Simulation summary

[r2SCAN+SOC] GeSiC3 (space group Cm), point defect V_Ge⁰ (site 1 of 2), 50-atom cell, from the pure elements (remark: doubtful: it includes the strain energy of another functional's geometry): defect formation enthalpy ΔHf = -1.05 eV
[TM] LaBiTe (space group P4/nmm), point defect I_Te, 1 in 8: calculated electronic gap between occupied and empty levels = 0.000 eV
[PBEsol] ordered CdS0.5Te0.5 (space group R3m): calculated bandgap = 0.00 eV
[PBEsol] La4N2O (space group R-3m): V/N = 20.5 Å³/atom
[vdW-DF2] Sr2Au3Al6 (space group P-62m): calculated bandgap = 0.00 eV
[PBEsol+DMFT] Co2Ni3Cu (space group P-3m1), (0001) face, 6.1 Å film: long-time d-shell moment in the paramagnet (maximum over sites) = 1.267 μB, max. instantaneous d moment = 1.729 μB, quasiparticle mass enhancement factor m*/mb = 3.091
[optB88-vdW] SrPd2As2P2 (space group Immm): calculated bandgap = 0.00 eV
[HSE06] Ni2CuAl (space group I4/mmm), point defect Ga_Al, 1 in 8: N(E) within ~0.4 eV of EF = 0.234 states/eV per atom
[PBEsol] Ta4Nb3 (space group R-3m), (0001) surface, 19.8 Å film: N(E) within ~0.2 eV of EF = 1.288 states/eV per atom
[HSE06] ramsdellite-type TiO2, point defect W_Ti, 1 in 8 (remark: doubtful: differences from other cells or methods may come from unequal k-meshes, smearings or other settings): largest on-site spin moment = 0.863 μB
[PBEsol] Ba5SnS6 (space group C2/m): heat of formation = -1.85 eV per atom
[WC] YInO3 (space group P63cm), Si substituting for O (site 3 of 4), 1 in 18 (remark: doubtful: it includes the strain energy of another functional's geometry): ΔE_sub = 8.13 eV
[vdW-DF-cx] Hf2ZrTaS8 (space group C2/m), point defect V_S⁰ (next to 2 Hf and 1 Zr), 36-atom cell: N(E) within ~0.4 eV of EF = 0.380 states/eV per atom
[SevenNet-0 (machine-learned potential)] HfZrTiNi4P4 (space group Pm): V/N = 14.4 Å³/atom
[HSE06] MgCdSeTe (space group Cc), (010) face, 13.2 Å film: electron affinity (EA) = 3.61 eV
[r2SCAN] Cd2ZnTe3 (space group C2), (100) face, 20.2 Å film: calculated lowest direct band-gap energy E_dir = 1.609 eV